| crystal | symmetry | system | functional | VBM depth below vacuum [eV] |
|---|---|---|---|---|
| Mg4CdTe5 (magnesium cadmium telluride) | P3m1, #156 | (11-20) surface plane | r2SCAN+rVV10 | 5.88 |
| RbNaTe (rubidium sodium telluride) | P4/nmm, #129 | (001) surface plane | r2SCAN+rVV10 | 3.34 |